ωB97M-V/SMD//B3LYP-D4 gives the attack of two HF on the Si-C bond of SiF3-CH2SiH3 (cluster model for SiC or SiCO) in water (associative reaction path, 1 M etchant as a preformed complex, 3 added explicit waters) (remark: this method missed its lab check) a ΔG‡ at 25 °C (maximum rise in G from the reactants or any prior minimum) of 139.9 kJ/mol and a per-bond log10 TST rate (rate in s⁻¹) for 1 M preassociated etchant at T = 25 °C of -11.7. ωB97M-V/C-PCM//B3LYP-D4 predicts that Si-C bond oxidation of SiF3-CH2SiH3 (cluster model for SiC or SiCO) by aqueous H2O2/F⁻ (3 extra waters included explicitly, relative to the preassociated etchant at 1 M, multistep oxidation path) (remark: this method missed its lab check; probably too high, as this functional overestimates saddles with a long O-O bond) has a ΔG‡ at 25 °C (maximum rise in G from the reactants or any prior minimum) of 113.6 kJ/mol and a per-bond log10 TST rate (rate in s⁻¹) for 1 M preassociated etchant at T = 25 °C of -7.1.